{"formula": "monoclinic CrP4(13-1) surface", "sg": "C2/c, #15", "case": "terminated by P over 2 P", "xc": "r2SCAN", "outer atoms move out from slab middle (P) [Å]": 0.10}
{"formula": "cubic LaNiSb(100) surface", "sg": "F-43m, #216", "case": "terminated by Ni over LaSb, from the bulk band edges", "xc": "HSE06", "ionization energy [eV]": 3.9}
{"formula": "Zr2Al4C5", "sg": "R-3m", "case": "(0001) surface, ending in Al over C", "xc": "r2SCAN", "surface energy [J/m2]": 1.2}
{"formula": "monoclinic HfO2", "case": "Al substitutional on Hf complexed with an Y substitutional on Hf", "xc": "HSE06", "binding energy (positive if they attract) (Fermi level at mid-gap) [eV]": 0.08, "binding energy (positive if they attract) (Fermi level at the conduction band's bottom) [eV]": 0.08}
{"formula": "Ba3Ti4O9", "sg": "C2", "case": "(100) surface, ending in O over BaO, from the bulk band edges", "xc": "r2SCAN+U", "electron affinity [eV]": 1.1}
{"formula": "MgZnS2", "sg": "P-4m2", "case": "(112) surface, ending in MgZnS2 over MgZnS2, from the bulk band edges", "xc": "HSE06", "electron affinity [eV]": 3.2}
{"formula": "Cu3Sn", "sg": "Cmcm", "case": "neutral Sn vacancy, site 4c at 0 0.92 0.25, Sn-rich", "xc": "r2SCAN", "remark": "ends as Cu on Sn's site beside a vacancy of Cu", "unrelaxed formation energy [eV]": 1.76, "change of net moment [μB]": 0.0}
{"formula": "P-Ti3AlC(110) surface", "case": "terminated by a half layer of Ti over TiAlC", "xc": "r2SCAN", "surface energy [J/m2]": 2.6}